Relaxed structures from a DFT study of Zn2SnO4 (P4122) with In on 6.25% of the Zn sites (1.5×10²¹ cm⁻³); periodic array of neutral dopants, site beside 6 O, at the undoped r2SCAN lattice

They can include metastable forms, forms that only their symmetry keeps from distorting, and reference structures, such as a clean host or a free molecule. Many lattices were held, and may come from another functional.

A doped cell (InSn8Zn15O32), relaxed in r2SCAN on the undoped crystal's lattice:
{"group": "C2", "cell": {"a": 19.289, "b": 8.673, "c": 8.673, "beta": 116.72}, "sites": [["In", "2b", 0, 0.066, 0.5], ["O", "4c", 0.0568, 0.946, 0.9435], ["O", "4c", 0.0574, 0.4434, 0.4481], ["O", "4c", 0.0586, 0.6837, 0.6797], ["O", "4c", 0.0592, 0.1791, 0.1841], ["O", "4c", 0.0656, 0.4364, 0.934], ["O", "4c", 0.0677, 0.7016, 0.1998], ["O", "4c", 0.0689, 0.9299, 0.4322], ["O", "4c", 0.069, 0.2056, 0.7074], ["O", "4c", 0.1832, 0.4237, 0.8174], ["O", "4c", 0.1837, 0.9217, 0.3156], ["O", "4c", 0.1843, 0.1904, 0.0542], ["O", "4c", 0.1845, 0.6885, 0.552], ["O", "4c", 0.1903, 0.946, 0.813], ["O", "4c", 0.1905, 0.4442, 0.3133], ["O", "4c", 0.1909, 0.6793, 0.0801], ["O", "4c", 0.1917, 0.1791, 0.5838], ["Sn", "4c", 0.0633, 0.4504, 0.698], ["Sn", "4c", 0.0642, 0.9444, 0.1919], ["Sn", "4c", 0.1881, 0.6785, 0.3215], ["Sn", "4c", 0.19, 0.1806, 0.8263], ["Zn", "2a", 0, 0.5672, 0], ["Zn", "4c", 0.0626, 0.2025, 0.9535], ["Zn", "4c", 0.0636, 0.6941, 0.4476], ["Zn", "4c", 0.1251, 0.8131, 0.8785], ["Zn", "4c", 0.1257, 0.3124, 0.3799], ["Zn", "4c", 0.1872, 0.4253, 0.0753], ["Zn", "4c", 0.1899, 0.9226, 0.5775], ["Zn", "4c", 0.2498, 0.5582, 0.7499]]}

A doped cell (1 In, 32 O, 8 Sn and 15 Zn atoms), relaxed in r2SCAN on the undoped crystal's lattice:
56
Lattice="6.133 6.133 0 -6.133 6.133 0 0 6.133 8.6148" pbc="T T T"
In -0.001 1.384 0.002
Zn -0.001 7.513 0.002
Sn 3.003 7.555 0.019
O -1.592 2.919 0.097
O -1.538 6.169 0.058
O 4.513 6.159 0.068
O -1.562 9.065 0.074
Zn 1.547 4.578 1.097
Zn 1.551 10.68 1.106
O -2.928 7.712 2.057
O -0.054 7.702 2.092
O 3.195 7.704 2.084
O 6.05 7.694 2.146
Sn -1.47 3.083 2.198
O -2.936 4.574 2.238
O -0.066 4.554 2.217
Zn -1.361 6.137 2.157
Sn -1.425 9.204 2.151
O -2.936 10.685 2.236
O -0.075 10.73 2.205
Zn -1.456 12.257 2.214
Zn -4.55 7.697 3.248
Zn 1.541 7.69 3.24
O -1.557 6.09 4.245
O -1.572 9.335 4.223
Zn -0.003 4.757 4.316
O 1.569 6.067 4.347
O 4.548 9.355 4.253
Sn -3.069 10.812 4.309
Zn -0.002 10.89 4.304
Sn 3.064 10.869 4.309
O -1.574 12.199 4.271
O -4.566 9.335 4.395
O 1.582 9.354 4.365
O 1.553 12.223 4.373
Zn -1.586 7.698 5.37
Zn -1.546 13.823 5.377
Zn 1.452 6.125 6.403
Sn 1.467 9.216 6.421
O -6.061 10.73 6.415
O -3.201 10.684 6.384
O 0.063 10.687 6.401
O 2.932 10.707 6.379
O 0.079 7.695 6.473
O 2.934 7.704 6.534
Zn 1.36 12.27 6.461
O 0.05 13.835 6.525
Sn 1.421 15.336 6.467
O 2.924 13.844 6.56
Zn -1.551 10.711 7.521
Zn 4.576 10.682 7.511
O 1.589 9.053 8.521
O 1.557 15.196 8.544
O -4.515 12.292 8.551
O 1.536 12.302 8.56
Sn -3.005 13.688 8.599
